Relaxed structures from a DFT study of the etch step (*Ge)(*GeH)2GeI + HI(g) → (*GeH)2GeI2 + *GeH (HI breaking the Ge-Ge back bond) on Ge(110), with one H on each top Ge atom

They can include metastable forms, forms that only their symmetry keeps from distorting, and reference structures, such as a clean host or a free molecule. Many lattices were held, and may come from another functional. Learned potentials proposed many of the starting structures, and made any amorphous part.

A slab (60 Ge, 23 H and 1 I atoms), relaxed in r2SCAN+rVV10 with the first 24 atoms held:
84
Lattice="11.9997 0 0 0 11.3135 0 0 0 25" pbc="T T F"
H 2 0.518 6
H 6 0.518 6
H 10 0.518 6
H 0 3.724 6
H 4 3.724 6
H 8 3.724 6
H 2 6.175 6
H 6 6.175 6
H 10 6.175 6
H 0 9.381 6
H 4 9.381 6
H 8 9.381 6
Ge 2 1.414 7.253
Ge 6 1.414 7.253
Ge 10 1.414 7.253
Ge 0 2.828 7.253
Ge 4 2.828 7.253
Ge 8 2.828 7.253
Ge 2 7.071 7.253
Ge 6 7.071 7.253
Ge 10 7.071 7.253
Ge 0 8.485 7.253
Ge 4 8.485 7.253
Ge 8 8.485 7.253
Ge 9.998 0 9.237
Ge 0 4.242 9.238
Ge 4.001 4.241 9.239
Ge 7.997 4.241 9.24
Ge 2.001 5.658 9.238
Ge 5.999 5.659 9.242
Ge 9.999 5.656 9.237
Ge 0 9.904 9.236
Ge 4.002 9.898 9.241
Ge 8.001 9.898 9.242
Ge 2.003 11.312 9.236
Ge 6.002 11.312 9.241
Ge 2.007 1.403 11.238
Ge 10 1.405 11.238
Ge 0.004 2.816 11.229
Ge 4.005 2.826 11.236
Ge 8.001 2.827 11.238
Ge 1.997 7.079 11.228
Ge 6.002 7.076 11.238
Ge 10.005 7.075 11.229
Ge 0 8.498 11.235
Ge 4.001 8.493 11.246
Ge 8.002 8.493 11.245
Ge 6.004 1.404 11.251
Ge 10.004 0 13.243
Ge 0.005 4.222 13.222
Ge 3.999 4.263 13.214
Ge 8.006 4.262 13.216
Ge 1.987 5.656 13.214
Ge 6.003 5.674 13.241
Ge 10.019 5.651 13.212
Ge 0.004 9.895 13.245
Ge 2.004 11.312 13.244
Ge 3.995 9.885 13.266
Ge 8.013 9.887 13.262
Ge 6.003 11.29 13.261
Ge 2.005 1.427 15.222
Ge 10.006 1.429 15.223
Ge 6.005 1.516 15.172
Ge 0.007 2.816 15.216
Ge 3.974 2.855 15.204
Ge 8.035 2.855 15.206
Ge 10.014 7.049 15.2
Ge 1.991 7.052 15.204
Ge 6.003 7.087 15.235
Ge 3.98 8.443 15.237
Ge 8.026 8.443 15.231
Ge 0.002 8.452 15.213
H 10.029 6.132 16.448
H 2.019 0.531 16.483
H 9.987 0.532 16.484
H 0.006 3.731 16.465
H 4.001 3.743 16.471
H 8.006 3.743 16.473
H 1.976 6.133 16.451
H 6.005 6.161 16.476
H 0.001 9.348 16.476
H 3.923 9.331 16.498
H 8.087 9.329 16.493
I 5.998 0.262 17.423

A slab (60 Ge, 24 H and 2 I atoms), relaxed in r2SCAN+rVV10 with the first 24 atoms held:
86
Lattice="11.9997 0 0 0 11.3135 0 0 0 27.5" pbc="T T F"
H 2 0.518 6
H 6 0.518 6
H 10 0.518 6
H 0 3.724 6
H 4 3.724 6
H 8 3.724 6
H 2 6.175 6
H 6 6.175 6
H 10 6.175 6
H 0 9.381 6
H 4 9.381 6
H 8 9.381 6
Ge 2 1.414 7.253
Ge 6 1.414 7.253
Ge 10 1.414 7.253
Ge 0 2.828 7.253
Ge 4 2.828 7.253
Ge 8 2.828 7.253
Ge 2 7.071 7.253
Ge 6 7.071 7.253
Ge 10 7.071 7.253
Ge 0 8.485 7.253
Ge 4 8.485 7.253
Ge 8 8.485 7.253
Ge 0 4.24 9.239
Ge 4.001 4.241 9.235
Ge 7.997 4.241 9.235
Ge 2 5.655 9.238
Ge 5.999 5.656 9.236
Ge 9.999 5.655 9.238
Ge 0.001 9.9 9.236
Ge 3.999 9.898 9.239
Ge 8.001 9.898 9.238
Ge 2.001 11.311 9.237
Ge 6 11.31 9.242
Ge 10 11.31 9.236
Ge 2.001 1.398 11.239
Ge 5.999 1.403 11.25
Ge 9.999 1.399 11.239
Ge 0 2.814 11.229
Ge 3.998 2.82 11.229
Ge 8.001 2.82 11.228
Ge 1.997 7.069 11.233
Ge 6 7.069 11.229
Ge 10.004 7.069 11.233
Ge 0.001 8.489 11.233
Ge 4 8.485 11.237
Ge 8.001 8.485 11.235
Ge 0 4.217 13.226
Ge 3.997 4.253 13.208
Ge 8.004 4.253 13.208
Ge 1.987 5.648 13.222
Ge 10.014 5.648 13.222
Ge 6.001 5.664 13.225
Ge 0 9.885 13.245
Ge 2.003 11.301 13.244
Ge 6 11.272 13.249
Ge 9.998 11.302 13.243
Ge 3.992 9.87 13.259
Ge 8.009 9.87 13.256
Ge 2.002 1.416 15.223
Ge 9.999 1.416 15.223
Ge 6.001 1.5 15.155
Ge 0.001 2.802 15.216
Ge 3.974 2.841 15.197
Ge 8.027 2.841 15.196
Ge 1.99 7.049 15.212
Ge 10.01 7.048 15.213
Ge 6.002 7.062 15.225
Ge 0 8.447 15.218
Ge 3.988 8.429 15.234
Ge 8.015 8.432 15.232
H 6.001 6.102 16.437
H 2.022 0.525 16.488
H 9.979 0.523 16.487
H 0 3.711 16.47
H 4.011 3.728 16.465
H 7.99 3.729 16.464
H 1.978 6.133 16.462
H 10.021 6.133 16.463
H 0 9.347 16.478
H 3.948 9.329 16.488
H 8.058 9.337 16.481
I 5.996 0.312 17.452
I 6.115 8.177 19.195
H 6.075 6.743 19.942

A slab (60 Ge, 24 H and 2 I atoms), relaxed in r2SCAN+rVV10 with the first 24 atoms held:
86
Lattice="11.9997 0 0 0 11.3135 0 0 0 27.5" pbc="T T F"
H 2 0.518 6
H 6 0.518 6
H 10 0.518 6
H 0 3.724 6
H 4 3.724 6
H 8 3.724 6
H 2 6.175 6
H 6 6.175 6
H 10 6.175 6
H 0 9.381 6
H 4 9.381 6
H 8 9.381 6
Ge 2 1.414 7.253
Ge 6 1.414 7.253
Ge 10 1.414 7.253
Ge 0 2.828 7.253
Ge 4 2.828 7.253
Ge 8 2.828 7.253
Ge 2 7.071 7.253
Ge 6 7.071 7.253
Ge 10 7.071 7.253
Ge 0 8.485 7.253
Ge 4 8.485 7.253
Ge 8 8.485 7.253
Ge 6 -0.001 9.246
Ge 0 4.245 9.237
Ge 4.003 4.244 9.231
Ge 7.997 4.244 9.231
Ge 2.002 5.658 9.238
Ge 6 5.659 9.24
Ge 9.998 5.658 9.238
Ge 0 9.904 9.233
Ge 4.001 9.9 9.238
Ge 7.999 9.9 9.238
Ge 2.002 11.311 9.234
Ge 9.998 11.312 9.235
Ge 2.002 1.404 11.232
Ge 9.999 1.404 11.232
Ge 0.001 2.816 11.223
Ge 3.999 2.828 11.223
Ge 8.001 2.828 11.224
Ge 2 7.077 11.231
Ge 6.001 7.072 11.24
Ge 10 7.076 11.231
Ge 0 8.491 11.226
Ge 4.005 8.494 11.241
Ge 7.995 8.495 11.241
Ge 6 1.412 11.255
Ge 0.001 4.213 13.221
Ge 3.999 4.261 13.197
Ge 8.001 4.262 13.197
Ge 1.981 5.649 13.213
Ge 10.02 5.647 13.212
Ge 5.999 5.678 13.249
Ge 0 9.887 13.233
Ge 1.998 11.307 13.232
Ge 10.002 11.308 13.233
Ge 3.994 9.887 13.261
Ge 8.006 9.888 13.262
Ge 6 11.307 13.284
Ge 6 1.633 15.143
Ge 2 1.417 15.208
Ge 10.003 1.418 15.208
Ge 0.002 2.803 15.216
Ge 3.922 2.9 15.218
Ge 8.078 2.899 15.217
Ge 1.98 7.046 15.202
Ge 10.021 7.044 15.201
Ge 3.973 8.429 15.224
Ge 8.027 8.427 15.223
Ge 0 8.455 15.209
Ge 6 7.07 15.265
H 8.095 3.818 16.449
H 2.026 0.526 16.473
H 9.976 0.526 16.472
H 0.002 3.712 16.468
H 3.904 3.819 16.451
H 1.972 6.139 16.455
H 5.999 6.137 16.501
H 10.029 6.137 16.453
H 3.878 9.323 16.483
H 8.126 9.319 16.483
H 11.999 9.354 16.47
H 6.011 10.194 16.7
I 6.002 0.361 17.534
I 5.999 3.331 18.644

A slab (60 Ge, 24 H and 2 I atoms), relaxed in r2SCAN+rVV10 with the first 24 atoms held:
86
Lattice="11.9997 0 0 0 11.3135 0 0 0 27.5" pbc="T T F"
H 2 0.518 6
H 6 0.518 6
H 10 0.518 6
H 0 3.724 6
H 4 3.724 6
H 8 3.724 6
H 2 6.175 6
H 6 6.175 6
H 10 6.175 6
H 0 9.381 6
H 4 9.381 6
H 8 9.381 6
Ge 2 1.414 7.253
Ge 6 1.414 7.253
Ge 10 1.414 7.253
Ge 0 2.828 7.253
Ge 4 2.828 7.253
Ge 8 2.828 7.253
Ge 2 7.071 7.253
Ge 6 7.071 7.253
Ge 10 7.071 7.253
Ge 0 8.485 7.253
Ge 4 8.485 7.253
Ge 8 8.485 7.253
Ge 0 4.245 9.237
Ge 4.003 4.243 9.233
Ge 7.997 4.244 9.233
Ge 2.002 5.659 9.238
Ge 6 5.66 9.241
Ge 9.997 5.659 9.238
Ge 0 9.905 9.233
Ge 4.001 9.899 9.239
Ge 7.999 9.899 9.239
Ge 2.003 11.311 9.235
Ge 6 11.311 9.244
Ge 9.997 11.311 9.235
Ge 2.002 1.402 11.233
Ge 9.997 1.402 11.234
Ge 0 2.813 11.221
Ge 4 2.824 11.223
Ge 7.998 2.824 11.223
Ge 1.997 7.078 11.229
Ge 6 7.073 11.241
Ge 10.002 7.078 11.229
Ge 0 8.496 11.227
Ge 4.004 8.494 11.244
Ge 7.995 8.494 11.244
Ge 6 1.405 11.253
Ge 0 4.211 13.218
Ge 3.997 4.259 13.196
Ge 8.001 4.259 13.196
Ge 1.98 5.645 13.205
Ge 10.018 5.644 13.204
Ge 5.999 5.675 13.248
Ge -0.001 9.888 13.24
Ge 1.998 11.309 13.239
Ge 10.001 11.309 13.238
Ge 3.991 9.886 13.267
Ge 8.007 9.886 13.267
Ge 5.999 11.302 13.283
Ge 6 1.631 15.135
Ge 2 1.422 15.214
Ge 10.001 1.422 15.214
Ge 0.001 2.807 15.217
Ge 3.926 2.902 15.219
Ge 8.075 2.902 15.219
Ge 1.979 7.034 15.196
Ge 10.017 7.033 15.196
Ge 3.969 8.422 15.227
Ge 8.028 8.422 15.226
Ge 11.998 8.443 15.208
Ge 5.998 7.067 15.263
H 1.97 6.122 16.445
H 10.027 6.121 16.445
H 2.029 0.53 16.478
H 9.972 0.53 16.478
H 0 3.723 16.463
H 3.918 3.824 16.451
H 8.083 3.823 16.451
H 5.998 6.131 16.496
H 3.864 9.308 16.49
H 8.135 9.307 16.49
H 11.998 9.338 16.471
H 6.003 10.177 16.63
I 6.002 0.326 17.502
I 5.996 3.266 18.667

A slab (60 Ge, 24 H and 2 I atoms), relaxed in r2SCAN+rVV10 with the first 24 atoms held:
86
Lattice="11.9997 0 0 0 11.3135 0 0 0 27.5" pbc="T T F"
H 2 0.518 6
H 6 0.518 6
H 10 0.518 6
H 0 3.724 6
H 4 3.724 6
H 8 3.724 6
H 2 6.175 6
H 6 6.175 6
H 10 6.175 6
H 0 9.381 6
H 4 9.381 6
H 8 9.381 6
Ge 2 1.414 7.253
Ge 6 1.414 7.253
Ge 10 1.414 7.253
Ge 0 2.828 7.253
Ge 4 2.828 7.253
Ge 8 2.828 7.253
Ge 2 7.071 7.253
Ge 6 7.071 7.253
Ge 10 7.071 7.253
Ge 0 8.485 7.253
Ge 4 8.485 7.253
Ge 8 8.485 7.253
Ge 2.001 -0.001 9.237
Ge 3.997 4.244 9.235
Ge 7.995 4.241 9.236
Ge 11.996 4.244 9.236
Ge 1.997 5.659 9.238
Ge 5.996 5.657 9.239
Ge 9.996 5.657 9.239
Ge 0.001 9.902 9.235
Ge 3.999 9.9 9.238
Ge 8.001 9.902 9.234
Ge 6 11.311 9.239
Ge 10 11.312 9.235
Ge 2.001 1.404 11.238
Ge 6.001 1.405 11.246
Ge 9.999 1.402 11.235
Ge -0.001 2.818 11.225
Ge 4 2.823 11.228
Ge 8.001 2.824 11.231
Ge 1.997 7.075 11.231
Ge 5.999 7.074 11.235
Ge 10.002 7.074 11.23
Ge -0.001 8.494 11.232
Ge 4 8.492 11.239
Ge 8 8.491 11.231
Ge 11.998 4.224 13.22
Ge 3.996 4.253 13.209
Ge 8.006 4.259 13.209
Ge 1.986 5.649 13.216
Ge 5.999 5.666 13.234
Ge 10.014 5.657 13.221
Ge -0.001 9.889 13.244
Ge 8.009 9.879 13.249
Ge 1.998 11.31 13.243
Ge 6 11.281 13.247
Ge 9.999 11.31 13.24
Ge 3.988 9.881 13.259
Ge 1.997 1.423 15.224
Ge 10.004 1.422 15.221
Ge 6.007 1.51 15.151
Ge 0 2.816 15.215
Ge 3.972 2.844 15.202
Ge 8.035 2.851 15.2
Ge 1.987 7.047 15.206
Ge 5.999 7.076 15.226
Ge 10.011 7.056 15.214
Ge 3.979 8.435 15.229
Ge 8.015 8.438 15.218
Ge 0.002 8.452 15.218
H 2.013 0.528 16.486
H 9.987 0.524 16.482
H -0.001 3.73 16.465
H 4.012 3.735 16.466
H 7.994 3.737 16.467
H 1.979 6.13 16.453
H 10.018 6.137 16.46
H 6.004 6.152 16.469
H 3.93 9.326 16.489
H 8.048 9.339 16.466
H 0.01 9.356 16.474
I 6.002 0.264 17.426
H 8.431 10.685 18.487
I 9.694 9.973 19.23

A slab (60 Ge, 24 H and 2 I atoms), relaxed in r2SCAN+rVV10 with the first 24 atoms held:
86
Lattice="11.9997 0 0 0 11.3135 0 0 0 27.5" pbc="T T F"
H 2 0.518 6
H 6 0.518 6
H 10 0.518 6
H 0 3.724 6
H 4 3.724 6
H 8 3.724 6
H 2 6.175 6
H 6 6.175 6
H 10 6.175 6
H 0 9.381 6
H 4 9.381 6
H 8 9.381 6
Ge 2 1.414 7.253
Ge 6 1.414 7.253
Ge 10 1.414 7.253
Ge 0 2.828 7.253
Ge 4 2.828 7.253
Ge 8 2.828 7.253
Ge 2 7.071 7.253
Ge 6 7.071 7.253
Ge 10 7.071 7.253
Ge 0 8.485 7.253
Ge 4 8.485 7.253
Ge 8 8.485 7.253
Ge 2.001 0 9.237
Ge 3.999 4.244 9.235
Ge 7.997 4.243 9.234
Ge 11.997 4.243 9.236
Ge 1.997 5.658 9.238
Ge 5.998 5.658 9.237
Ge 9.998 5.659 9.239
Ge 0.001 9.904 9.235
Ge 3.999 9.901 9.238
Ge 8.001 9.9 9.238
Ge 6.001 11.311 9.24
Ge 9.999 11.312 9.236
Ge 2.003 1.402 11.238
Ge 6.002 1.405 11.247
Ge 9.999 1.403 11.236
Ge 0.001 2.816 11.225
Ge 4.001 2.823 11.227
Ge 8.002 2.824 11.227
Ge 1.994 7.077 11.229
Ge 5.998 7.075 11.228
Ge 10.002 7.077 11.232
Ge 3.998 8.492 11.238
Ge 7.998 8.492 11.238
Ge 11.998 8.497 11.233
Ge 0.003 4.223 13.22
Ge 3.997 4.258 13.203
Ge 8.006 4.26 13.202
Ge 1.988 5.654 13.216
Ge 6.001 5.668 13.221
Ge 10.017 5.653 13.217
Ge 11.997 9.893 13.246
Ge 2.001 11.309 13.245
Ge 9.996 11.311 13.243
Ge 3.99 9.876 13.263
Ge 8.008 9.877 13.262
Ge 5.999 11.281 13.25
Ge 6.002 1.519 15.146
Ge 2.002 1.425 15.224
Ge 10.001 1.427 15.223
Ge 0.002 2.815 15.216
Ge 3.971 2.855 15.197
Ge 8.033 2.856 15.195
Ge 1.989 7.05 15.209
Ge 10.011 7.048 15.211
Ge 6 7.06 15.222
Ge -0.001 8.448 15.216
Ge 3.986 8.43 15.235
Ge 8.014 8.429 15.233
H 6.002 6.103 16.435
H 2.022 0.533 16.488
H 9.978 0.533 16.486
H 0.001 3.728 16.465
H 4.012 3.742 16.463
H 7.99 3.744 16.463
H 1.977 6.13 16.454
H 10.024 6.129 16.457
H 0.001 9.347 16.477
H 3.944 9.327 16.491
H 8.057 9.325 16.49
I 6.004 0.331 17.447
H 6.02 9.1 18.337
I 5.952 7.829 19.351

A slab (60 Ge, 24 H and 2 I atoms), relaxed in r2SCAN+rVV10 with the first 24 atoms held:
86
Lattice="11.9997 0 0 0 11.3135 0 0 0 27.5" pbc="T T F"
H 2 0.518 6
H 6 0.518 6
H 10 0.518 6
H 0 3.724 6
H 4 3.724 6
H 8 3.724 6
H 2 6.175 6
H 6 6.175 6
H 10 6.175 6
H 0 9.381 6
H 4 9.381 6
H 8 9.381 6
Ge 2 1.414 7.253
Ge 6 1.414 7.253
Ge 10 1.414 7.253
Ge 0 2.828 7.253
Ge 4 2.828 7.253
Ge 8 2.828 7.253
Ge 2 7.071 7.253
Ge 6 7.071 7.253
Ge 10 7.071 7.253
Ge 0 8.485 7.253
Ge 4 8.485 7.253
Ge 8 8.485 7.253
Ge 2.002 -0.001 9.238
Ge 3.997 4.243 9.243
Ge 7.999 4.242 9.243
Ge 11.998 4.244 9.237
Ge 1.998 5.661 9.239
Ge 5.998 5.656 9.237
Ge 9.999 5.659 9.239
Ge -0.001 9.902 9.236
Ge 3.996 9.893 9.24
Ge 8.003 9.894 9.239
Ge 5.999 11.301 9.219
Ge 9.997 11.312 9.238
Ge 2.007 1.411 11.236
Ge 6.002 1.399 11.201
Ge 9.999 1.408 11.236
Ge 0.002 2.82 11.228
Ge 4.01 2.822 11.24
Ge 7.996 2.819 11.238
Ge 1.994 7.069 11.24
Ge 6.001 7.069 11.231
Ge 10.007 7.068 11.239
Ge 0.001 8.498 11.241
Ge 4 8.485 11.243
Ge 8.002 8.485 11.241
Ge 2.018 0.003 13.238
Ge 9.983 0.002 13.238
Ge 0.002 4.206 13.237
Ge 4.018 4.244 13.234
Ge 7.984 4.243 13.23
Ge 1.993 5.636 13.227
Ge 10.01 5.634 13.224
Ge 6.002 5.68 13.241
Ge 0.001 9.917 13.244
Ge 6 11.278 13.162
Ge 3.998 9.884 13.252
Ge 8.003 9.883 13.252
H 6.001 0.939 14.363
Ge 2.029 1.396 15.24
Ge 9.97 1.398 15.241
Ge 0 2.771 15.222
Ge 1.989 7.063 15.2
Ge 6.004 7.09 15.231
Ge 10.022 7.062 15.197
Ge 3.983 8.446 15.224
Ge 8.025 8.443 15.223
Ge 0.005 8.468 15.2
Ge 3.836 3.041 15.362
Ge 8.165 3.044 15.361
H 3.308 4.119 16.343
H 8.694 4.123 16.343
Ge 6.001 2.512 16.447
H 2.035 0.491 16.494
H 9.96 0.493 16.495
H 0.002 3.686 16.471
H 1.961 6.184 16.472
H 6.002 6.158 16.465
H 10.05 6.181 16.468
H 3.916 9.329 16.489
H 8.092 9.326 16.488
H 0.003 9.352 16.471
I 6.008 0.132 17.383
I 6.001 3.959 18.571
